crystal	symmetry	theory	Sommerfeld constant γ from r2SCAN [mJ/(mol K²)]
HfZrN₂ (hafnium zirconium nitride)	P4/mmm, no. 123	r²SCAN with the coupling to phonons	5.51